Calculated properties

Compound, Case, Theory, Remark, Total electron-impact ionization cross section at 70 eV [Å²], Total electron-impact ionization cross section at 100 eV [Å²], Total electron-impact ionization cross section at 200 eV [Å²], Total electron-impact ionization cross section at 500 eV [Å²], Total electron-impact ionization cross section at 1000 eV [Å²]
gaseous Sc(iPr)Cl2, name: dichloro(isopropyl)scandium, binary-encounter-Bethe (BEB) theory on G0W0 levels//ωB97X-D3(BJ), not checked against measurements, 19.6, 18.8, 14.6, 8.46, 5.09
gaseous ScCp2Br, name: bromobis(cyclopentadienyl)scandium, binary-encounter-Bethe (BEB) theory on G0W0 levels//ωB97X-D3(BJ), not checked against measurements, 32.2, 30.9, 24.0, 13.9, 8.39
gaseous ZrS2, name: zirconium disulfide, binary-encounter-Bethe (BEB) theory on G0W0 levels//ωB97X-D3(BJ), not checked against measurements, 15.0, 13.7, 10.1, 5.57, 3.30
gaseous WCl4(OH), name: tetrachloro(hydroxo)tungsten, binary-encounter-Bethe (BEB) theory on G0W0 levels//ωB97X-D3(BJ), not checked against measurements, 20.4, 19.7, 15.4, 8.97, 5.41
gaseous SnOI2, name: diiodooxotin, binary-encounter-Bethe (BEB) theory on G0W0 levels//ωB97X-D3(BJ), not checked against measurements, 15.7, 14.6, 10.9, 6.13, 3.64
gaseous SiF2(NH2), name: amidodifluorosilicon, binary-encounter-Bethe (BEB) theory on G0W0 levels//ωB97X-D3(BJ), not checked against measurements, 7.35, 7.52, 6.46, 4.05, 2.53
gaseous CCl2I, name: dichloroiodomethyl radical, binary-encounter-Bethe (BEB) theory on G0W0 levels//ωB97X-D3(BJ), not checked against measurements, 14.0, 13.1, 9.92, 5.59, 3.33
gaseous Hf(OMe)4(PMe3), name: tetramethoxo(trimethylphosphine)hafnium, binary-encounter-Bethe (BEB) theory on Hartree-Fock orbitals with an ωB97M-V threshold, not checked against measurements, 32.9, 32.6, 26.5, 15.8, 9.67